r2SCAN predicts that Sr6YGa(BO3)6 (R-3) (at 300 K) has a cutoff frequency for 50% of the phonon heat transport in 100 nm grains of 58 cm^-1 and a cutoff frequency for 90% of the phonon heat transport in 100 nm grains of 159 cm^-1.
r2SCAN gives AlCrSe3 (Pnma) (at 300 K) a median mean free path of heat-carrying phonons of 100 nm, a median group velocity v_g of the heat carriers of 2.1 km s⁻¹ and a thermal-conductivity-weighted median phonon lifetime of 47 ps.
r2SCAN gives Cu2SiSe2S (#36) a refractive index n_a (E ∥ a) of 3.003, a refractive index for light polarized along the b axis of 2.895 and a refractive index for light polarized along the c axis of 3.097.
HSE06+SOC gives TiS3 (Cmcm) an intrinsic charge-carrier density (n_i, 600 K) of 4.3e+15 cm⁻³ and an intrinsic charge-carrier density (n_i, 900 K) of 2.2e+17 cm⁻³.
r²SCAN+rVV10 gives orthorhombic zinc chloride a Zn RMS displacement per axis at 0 K of 0.054 Å and a Cl RMS displacement per axis at 0 K of 0.064 Å.
HSE06+SOC predicts that mobile electrons in ordered In0.5Al0.5Se (#140) has a S at carrier concentration 1e+18 cm⁻³ and T = 300 K of 2 μV K⁻¹, a S at carrier concentration 1e+19 cm⁻³ and T = 300 K of 2 μV K⁻¹ and a S at carrier concentration 1e+20 cm⁻³ and T = 300 K of -10 μV K⁻¹.
r²SCAN+rVV10 predicts that Cs3SbSe3 (#198) has a Cs RMS displacement per axis at 0 K of 0.054 Å, a Sb RMS displacement per axis at 0 K of 0.049 Å and a Se RMS displacement per axis at 0 K of 0.056 Å.
r²SCAN and r²SCAN+rVV10 predicts that MgCdTe2 (#31) has an ε_inf of 5.99, an ionic dielectric constant of 2.56, an optical refractive index of 2.45, a refractive index anisotropy (Δn) of 0.026, a reflectivity below the band gap of 0.176 and an α_el of 20.3 Å³ per formula unit.